{"formula": "gaseous HfCp2Me2", "case": "name: bis(cyclopentadienyl)dimethylhafnium", "xc": "binary-encounter-Bethe (BEB) theory on G0W0 levels//ωB97X-D3(BJ)", "remark": "not checked against measurements", "70 eV total electron ionisation (EI) cross-section [Å²]": 36.4, "100 eV total electron ionisation (EI) cross-section [Å²]": 34.9, "200 eV total electron ionisation (EI) cross-section [Å²]": 27.2, "500 eV total electron ionisation (EI) cross-section [Å²]": 15.7, "1000 eV total electron ionisation (EI) cross-section [Å²]": 9.49}